Calculated properties

Ti3GeSi2 [Cmcm]
functional: DFT (r2SCAN)
bulk modulus K: 148 GPa

Co2GeSi3 [R-3m]
functional: DFT (r2SCAN)
formation enthalpy: -0.3 eV per atom

CaBiO2Cl(100) slab [P21/m]
functional: r2SCAN+rVV10
ionization potential (IP): 6.7 eV

paracelsian-type SrGa2Si2O8
functional: DFT (r2SCAN)
degree of elongation of the equilibrium particle shape: 1.19
flatness of the Wulff polyhedron: 1.24
relative area of the most exposed facet family in the Wulff construction: 30 %
weighted surface energy of the Wulff shape: 1.08 J/m²
5 nm particle formation energy: -2.656 eV per atom
sphericity of the equilibrium crystal shape: 0.88